Computed values

Cu2SnSSe2 (space group Cmc21) / PBEsol / K_0 68 GPa
InGaAl₂P₃Sb (space group Cm, #8) / PET-OMat-S (machine-learned potential) / K_0 64 GPa
Zn₄SSeTe₂ (space group R3m, #160) / PET-OMat-S (machine-learned potential) / K_0 50 GPa
Rb₂InScS₄ (space group P2/m, #10) / MACE-MPA-0 (machine-learned potential) / K_0 43 GPa
Co₂PtPd (space group P4/mmm, #123) / SevenNet-0 (machine-learned potential) / K_0 191 GPa
Cs3AuCl2 (space group I4/mmm) / PBEsol / K_0 13 GPa
CuCdAlSe3 (space group Cm) / PET-MAD-S 1.6 (machine-learned potential) / K_0 59 GPa
Hf₅Sc₃In (space group Fmm2, #42) / PBEsol / K_0 89 GPa
YCuP (space group P6̄m2, #187) / SevenNet-0 (machine-learned potential) / K_0 78 GPa
TaAg₂In (space group F4̄3m, #216) / PET-OMAD-S (machine-learned potential) / K_0 127 GPa
NbVW₂ (space group F4̄3m, #216) / HSEsol / K_0 272 GPa
NiCu₂Al (space group P4/mmm, #123) / r2SCAN / K_0 167 GPa
SrZn₂PbTeSe₃ (space group Pm, #6) / PET-OMAD-S (machine-learned potential) / K_0 42 GPa
ZnCd₂HgSe₄ (space group Pmm2, #25) / PBEsol / K_0 54 GPa
CsNaCdS₂ (space group I4̄m2, #119) / SevenNet-0 (machine-learned potential) / K_0 21 GPa
La₃CoSb (space group Pm3̄m, #221) / HISS / K_0 53 GPa
Ca₂Li₂SeTeF₂ (space group P4mm, #99) / SevenNet-0 (machine-learned potential) / K_0 46 GPa
PdNiSb (space group F4̄3m, #216) / HSE06 / K_0 139 GPa
KNa₂AuSe₂ (space group Pnnm, #58) / N12 / K_0 20 GPa
Ca₂ZnNSb (space group P4/mmm, #123) / HSE06 / K_0 69 GPa
Pt₉Al₂Ga (space group P3̄m1, #164) / PET-OMat-S (machine-learned potential) / K_0 213 GPa
TiNbSn₂As₂ (space group P4mm, #99) / HSE06 / K_0 119 GPa
Zn₄SSe₂Te (space group Amm2, #38) / PBEsol / K_0 62 GPa
ScTi₅ (space group P6̄2m, #189) / PBEsol / K_0 104 GPa